{"compound": "Al2BaTe4", "space_group": "P4/nbm, #125", "method": "diffusion Monte Carlo on cohesion (with LDA's fixed nodes, against r2SCAN)", "change in cohesive energy on going from DFT to diffusion QMC [eV/atom]": 0.08}
{"compound": "ReK2Br2Cl4", "space_group": "I4/mmm, #139", "method": "r2SCAN+rVV10", "V/N [A^3/atom]": 27.2}
{"compound": "GaCuK2Cl6", "space_group": "Fm-3m, #225", "method": "HSE06 hybrid DFT", "computed minimum vertical gap between the valence and conduction bands [eV]": 1.12}
{"compound": "Pt2CoNiO6", "space_group": "Cmmm, #65", "method": "r2SCAN+U", "computed minimum vertical gap between the valence and conduction bands [eV]": 1.38}
{"compound": "CoCuF6", "space_group": "R-3, #148", "method": "r2SCAN meta-GGA", "net magnetization [μ_B/atom]": 0.25}
{"compound": "Fe2Ti2Sc2P3", "space_group": "Amm2, #38", "method": "r2SCAN meta-GGA", "transport spin polarization for the optimal current direction [%]": 0.0, "largest altermagnetic splitting between spin-up and spin-down bands [eV]": 0.00, "average altermagnetic (AM) splitting of opposite-spin bands [eV]": 0.000, "energy gain of the most stable altermagnetic configuration over the lowest non-altermagnetic one [meV per magnetic atom]": -4.5}
{"compound": "LiKTe", "space_group": "P63/mmc, #194", "method": "HSE06 hybrid DFT", "computed minimum vertical gap between the valence and conduction bands [eV]": 3.17}
{"compound": "Cd2K2BP3", "space_group": "Cmcm, #63", "method": "r2SCAN meta-GGA", "net magnetization [μ_B/atom]": 0.00}
{"compound": "V2PbO6", "space_group": "C2/c, #15", "method": "r2SCAN+rVV10", "net magnetization [μ_B/atom]": 0.00}
{"compound": "CdNa2S2", "space_group": "P21/c, #14", "method": "r2SCAN+rVV10", "V/N [A^3/atom]": 23.3}
{"compound": "mattagamite (CoTe2)", "method": "r2SCAN+rVV10", "density [g/cm³]": 7.90, "atomisation energy per atom [eV/atom]": 3.53, "N(EF) [per eV per atom]": 0.26, "lab value": "density 8 g/cm³ (marcasite, from X-ray cell), cohesive energy 3.1 eV per atom (marcasite, atomization enthalpy at 298 K, emf cell)"}
{"compound": "TaAgSe3", "space_group": "Cmcm, #63", "method": "r2SCAN+D4", "net magnetization [μ_B/atom]": 0.00}